hybrid DFT (HSE06) run on (010)-oriented SnSi₅ surface [Imm2], H-passivated thin film, t = 11.9 Å finished: calculated Eg (direct) = 1.220 eV